crystal	space group	method	result
orthorhombic Y3Cu4Ge4	Immm	r2SCAN	shear modulus 73.7 GPa; Young's modulus 180 GPa; Poisson ratio 0.22; density 7.00 g/cm³; hydrostatic bulk modulus 106 GPa; universal anisotropy index 0.09
Sr2ZnN2	I4/mmm	r2SCAN + SOC	r2SCAN gap with the coupling 1.11 eV